DFT results

Within r²SCAN, monoclinic Co$_2$Pt$_5$Ni$_5$ (C2/m) is found to have a total magnetic moment per atom of 0.84 μ_B/atom.